Ta2GaC(0001) on a hexagonal CdS(0001)A substrate by r2SCAN+rVV10 → minimum atom–atom distance between film and substrate 2.48 angstrom, interfacial dipole 1.31 eV
P42/mnm Bi2MgO6(100) on Pca21 ZrO2(100) by r2SCAN+rVV10 → minimum atom–atom distance between film and substrate 2.12 angstrom, interfacial dipole -0.105 eV
Ag(100) on a ZnAl2Te4(100) substrate by r2SCAN+rVV10 → minimum atom–atom distance between film and substrate 2.63 angstrom, interfacial dipole -0.689 eV
BaO2(001) on a MgAl2O4(100) substrate by r2SCAN+rVV10 → minimum atom–atom distance between film and substrate 1.83 angstrom
Pmmn CuTe(001) on R-3m GaGeTe(0001) by r2SCAN+rVV10 → minimum atom–atom distance between film and substrate 3.85 angstrom, interfacial dipole -0.0291 eV
Au(110) on a RbLuS2(10-14) substrate, fit 2 by r2SCAN+rVV10 → minimum atom–atom distance between film and substrate 2.43 angstrom, interfacial dipole 2.00 eV
Fm-3m Pt(110) on F-43m GaN(110) by r2SCAN+rVV10 → minimum atom–atom distance between film and substrate 2.10 angstrom, interfacial dipole 0.572 eV
Ta2Se3(10-1) on a BaSiF6(10-10) substrate by r2SCAN+rVV10 → minimum atom–atom distance between film and substrate 2.50 angstrom, interfacial dipole 0.397 eV
InP(110) on an Y3Al5O12(110) substrate by r2SCAN+rVV10 → minimum atom–atom distance between film and substrate 2.14 angstrom
NiS(10-11) on a HfS3(001) substrate by r2SCAN+rVV10 → minimum atom–atom distance between film and substrate 2.27 angstrom, interfacial dipole 0.631 eV
Im-3m Nb(110) on Pc Ag2ZnSiO4(010) by r2SCAN+rVV10 → minimum atom–atom distance between film and substrate 2.13 angstrom, interfacial dipole -0.165 eV
Ag(110) on an InBO3(10-11) substrate by r2SCAN+rVV10 → minimum atom–atom distance between film and substrate 2.19 angstrom, interfacial dipole -0.374 eV